ScCo6Al5 (Cmmm), (021) surface, top layer a half layer of Sc, then Co by r2SCAN meta-GGA => electron work function 3.65 eV
SrZnPF (P4/nmm), missing strontium atom, optimal growth conditions for forming the defect by r2SCAN with HSE06 band edges => formation energy E_f of the defect with charge 0 for a Fermi level at the top of the valence band 3.34 eV, formation energy E_f of the defect with charge -1 for a Fermi level at the top of the valence band 3.40 eV, formation energy E_f of the defect with charge -2 for a Fermi level at the top of the valence band 3.60 eV
Ni0.267Fe0.733B (Cmcm), disordered solid solution by r2SCAN meta-GGA => volume 8.0 Å³/atom
InAsSe3 (C2/m), fluorine atom occupying a selenium lattice site, Wyckoff position 4i (0.32, 0, 0.41) by HSE06 hybrid DFT => (+1/0) CTL above the VBM 0.83 eV, (+1/0) CTL below the CBM 0.05 eV